Calculated properties

r2SCAN on r2SCAN+rVV10 geometries predicts that an N atom (bonded to N, and to Zn of the surface) of intact adsorbed N2O on clean amorphous InGaZnO4 surface (surface coverage 0.86 nm⁻²) (remark: one small patch, and a learned potential made the glass; less sure, as electrons probably drifted into a level that the hole pulls down) has a Bader charge on N in the core-hole state, including the charge of the hole of -0.35 e and an adsorbate's uptake of Bader electrons in response to core ionisation (overstates the charge transfer) of 0.41.
HSE06 on r2SCAN geometries gives an O atom (bonded to 1 In and 3 Zn at 1.92 to 2.13 Å) in amorphous In-Ga-Zn-O (In:Ga:Zn = 1:3:6) (non-defective cell, melt-quench realization 4) (remark: such values missed their lab check; a learned potential made the glass) a ¹⁷O QCC (C_Q) of -3.41 MHz.
ωB97M-V//ωB97X-D3(BJ) gives the gas-phase dissociation GaMe2(nBu)⁺ → GaMe2⁺ + nBu (remark: not checked against measurements) a dissociation energy D_0 of 0.99 eV.
optB88-vdW//rev-vdW-DF2 gives Si3H8* dissociation to SiH3SiHSiH3* + H* on Si-terminated PtSi(011) (cell axes ordered b < a < c) (remark: not checked against measurements) an energy change of the surface reaction, each species adsorbed on its own of -1.42 eV.
CCSD(T)//ωB97X-D3(BJ) gives bond breaking in a free ClO molecule to give neutral O and Cl atoms (remark: not checked against measurements) a dissociation energy at 0 K of 2.61 eV.
HSE06 hybrid DFT gives W_i in zinc-blende Si0.5Ge0.5 (alloy with ordered site occupancies, energetically preferred defect structure taken separately for each charge) (remark: not checked against measurements) an isotropic elastic dipole in charge state 0 (positive for lattice expansion) of 2.3 eV.
r2SCAN meta-GGA gives Ir_i in iridium monosilicide in Pnma, #62 (remark: this method missed its lab check on diffusion in compounds; the perfect crystal would probably distort at 0 K; the crystal distorts easily, so it may depend on the cell) a migration barrier along b of 1.80 eV.
GGA-PBEsol predicts that Tm-doped polar orthorhombic HfO2 (Pca2₁) with Tm on 12.5% of cation sites and charge-compensating vacancies on 3.12% of O sites (cell and ions relaxed to zero stress, single Hf28Tm4O62 SQS cell) (remark: not checked against measurements) has an arithmetic mean of the Voigt and Reuss bulk moduli of 206 GPa and a Hill-averaged shear modulus of 88 GPa.
optB88-vdW//rev-vdW-DF2 gives CH3CH2OH* → CH3CHOH* + H* on Rh(111) precovered with 9.9 CO/nm² (simulation cell of 1.01 nm² in the surface plane) (remark: the same calculation in rev-vdW-DF2 missed its lab check on clean surfaces' barriers; includes a transfer of charge that depends on the cell, and is probably overstated; the barrier may be too high, as the path starts above the reactants' lowest state; the barrier may be too low, as DFT didn't follow the whole path) a reverse reaction barrier with respect to separately adsorbed products of 0.56 eV.
PBEsol on rescaled r2SCAN geometries gives interstitial H in Ti2CN in I41/amd (under 1 bar of H2, if no compound forms) (remark: not checked against measurements) a common logarithm of the equilibrium H-to-host atom ratio in solid solution at 100 °C of -24.0, a common logarithm of the equilibrium H-to-host atom ratio in solid solution at 400 °C of -14.8 and a common logarithm of the equilibrium H-to-host atom ratio in solid solution at 800 °C of -10.6.
r2SCAN with HSE06 band edges gives C_Hf in monoclinic hafnium dioxide (best-case growth conditions for incorporation, μ_C = -1.89 eV and μ_Hf = -9.21 eV with the elemental standard states as zero) (remark: not checked against measurements) a formation energy ΔEf with the Fermi level at the center of the bandgap of 2.19 eV.
RPBE gives cobalt in P6_3/mmc, #194 (pulled along [2-1-10] under a steady isostatic pressure of 4 GPa, otherwise free to deform, stress and strain zeroed after pressurization) a true tensile stress at 1% strain of 2.43 GPa, a true tensile stress at 2.5% strain of 5.60 GPa, a true tensile stress at 5% strain of 8.93 GPa, a true tensile stress at 6.2% strain of 9.72 GPa, a true tensile stress at 7% strain of 9.83 GPa and a true tensile stress at 7.5% strain of 9.82 GPa.
ωB97M-V//ωB97X-D3(BJ) predicts that gaseous AlCl2(NH3) (name: amminedichloroaluminium) has an energy change of the cation on relaxation from the neutral geometry of -1.24 eV and an anion total energy change from the neutral's equilibrium geometry to its own (a weakly bound complex of fragments) of -0.57 eV.
r2SCAN+rVV10 + harmonic transition-state theory on rescaled r2SCAN geometries and vibrations gives interstitial S (S_i) diffusion in titanium disilicide in Fddd, #70 (sulfur resides on the site of the silicon atom it pushes out, cell with a shortest and c longest, [100] direction, the slowest) (remark: not checked against measurements; most of the impurity would be trapped at vacancies, so a measured diffusivity would be lower) a log₁₀ D (D in m²/s) at 100 °C of -23.9, a log₁₀ D (D in m²/s) at 400 °C of -16.3, a log₁₀ D (D in m²/s) at 800 °C of -12.7, an activation energy for diffusion from the Arrhenius slope at 400 °C of 1.27 eV and a common logarithm of the diffusion frequency factor D₀ in m²/s at 400 °C of -6.8.
r2SCAN meta-GGA gives an In atom (bonded to 5 O; 3.96 Å from the defect) at interstitial H (charge -1; as H on metal; nearest metals Zn at 1.6 Å, Zn at 1.7 Å, Ga at 3.1 Å, In at 3.3 Å and In at 3.3 Å) in amorphous In-Ga-Zn-O (In:Ga:Zn = 3:1:2) (remark: not checked against measurements; a learned potential made the glass; usually not the lowest form at this charge; without the cell's charged background, about 0.2 eV higher per unit of positive charge; with the core hole its sign may differ) an In 1s binding energy shift in the initial-state approximation, relative to the In mean in the pristine film of 0.22 eV and an In 1s binding energy shift in the initial-state approximation, relative to the same atom without the defect of 0.07 eV.
HSE06 on r2SCAN+rVV10 geometries predicts that Ga/Nb co-doped tetragonal HfO2 (P42/nmc) with 12.5% Ga and 12.5% Nb on the cation sites (cell and ions relaxed to zero stress, single Hf24Ga4Nb4O64 SQS cell) (remark: the same calculation in r2SCAN+rVV10 missed its lab check; the tetragonal cell is distorted, and is tetragonal only on average) has an energy relative to the polar orthorhombic Pca2_1 phase of -11.9 meV per formula unit.
GGA-PBEsol gives interstitial Ga (Ga_i) diffusion in 4H-silicon carbide (path: the lowest for long-range travel within one plane, charge +1) (remark: not checked against measurements) a migration energy of 1.65 eV.
PBE0-D3(BJ)//ωB97X-D3(BJ) gives ion-pair production in the gas phase (e + CH2 → CH⁺ + H⁻ + e) (remark: not checked against measurements) a minimum energy thermochemically required for the reaction at 0 K of 14.90 eV.
HSE06 on r2SCAN geometries predicts that an O vacancy (charge +1; the missing O was bonded to 5 Zn; nearest metals Zn at 2.2 Å, Zn at 2.2 Å, Zn at 2.3 Å, Zn at 2.4 Å and Zn at 2.7 Å) in a-Ga-Zn-O (cation ratio Ga:Zn = 1:5) (remark: not checked against measurements; a learned potential made the glass; it may ionize in a larger cell; this form is never the stable one in HSE06) has a standard deviation of the full EPR spectrum due to In, Ga and H hyperfine splittings of 1.9 mT, a standard deviation of the full EPR spectrum due to In, Ga and H hyperfine splittings excluding the largest-contributing nucleus of 0.9 mT and a spin PR (fraction of the ~150-atom supercell) of 0.068.
rev-vdW-DF2 with HSE06 band edges gives interstitial W in zinc-blende GaSb in F-43m (with the pure elements as reservoirs) (remark: an unsure finite-size correction; a lower state may be missing; not checked against measurements) a formation energy ΔEf with the Fermi level at the center of the bandgap of 4.47 eV and a lowest-formation-energy charge state at midgap of 0.00 e.
PBE0-D3(BJ)//ωB97X-D3(BJ) gives the gas-phase dissociation Si(OMe)3(OEt) → Si(OMe)2(OEt) + OCH3 (remark: not checked against measurements) a dissociation energy at 0 K of 5.02 eV.
DD-r2SCAN gives Sn_In in CuAu-I ordered In0.5Ga0.5As in P-4m2, #115 (alloy with ordered site occupancies, energetically preferred defect structure taken separately for each charge) (remark: not checked against measurements) a lowest of the three principal elastic dipole components, charge +1, Fermi level pinned to the VBM (positive = lattice dilation) of -1.2 eV, a middle of the three eigenvalues of the elastic dipole P, charge state q = +1, Fermi level pinned at the VBM, P > 0 for expansion of 2.1 eV and a largest principal elastic dipole component, q = +1, Fermi level referenced to and set at the VBM (positive sign for lattice dilation) of 2.1 eV.
transition-state theory on r2SCAN+rVV10 predicts that the reaction O-SiH2(NEt2)* + NH2 → O-SiH(NEt2)* + NH3 (hydrogen abstraction by a radical; following O-H* + SiH2(NEt2)2 → O-SiH2(NEt2)* + HNEt2; the grafted Si is bonded to one O of the surface) on α-cristobalite SiO2(101) surface with 4.9 single silanol groups/nm² (periodic cell with a 1.63 nm² cross section) (remark: not checked against measurements; depends by tenths of an eV on whether the radical is hydrogen-bonded; depends on whether the radical takes a hydrogen bond) has a common logarithm of the reaction rate in s⁻¹ per open site under 1 Torr of reactant gas at 200 °C of 4.9, a common logarithm of the reaction rate in s⁻¹ per open site under 1 Torr of reactant gas at 300 °C of 4.4, a common logarithm of the reaction rate in s⁻¹ per open site under 1 Torr of reactant gas at 400 °C of 4.1, a log10 of the first-order rate constant in s⁻¹ for barrier crossing from the adsorbed state at 100 °C of 11.3, a log10 of the first-order rate constant in s⁻¹ for barrier crossing from the adsorbed state at 200 °C of 11.4 and a log10 of the first-order rate constant in s⁻¹ for barrier crossing from the adsorbed state at 300 °C of 11.5.
r2SCAN meta-GGA gives As substituting for Si at the coincidence interface of tetragonal WSi2(110) with Si-terminated 3C-SiC(111) (substituting on the most open Si site, one solute atom per 0.71 nm², matched at 4:9 surface cells, rotated by 0.2°, SiC strained by -1.7% and -2.5%) (remark: not checked against measurements; an idealized interface, with no sites tried inside the SiC) an impurity segregation energy with respect to a substitutional lattice site in bulk WSi2 (negative if bound) of -1.40 eV.